Computed values

- Mo in Im-3m, cubic, Ta_Mo-H_i pair, 108-site supercell: r²SCAN (remark: not checked against measurements; only an order of magnitude, with no vibrational entropy) log₁₀ K_pair at 100 °C (dilute-limit equilibrium ratio of pair concentration to the product of isolated-solute concentrations, all per host atom) 1.7, log₁₀ K_pair at 400 °C (dilute-limit equilibrium ratio of pair concentration to the product of isolated-solute concentrations, all per host atom) 1.5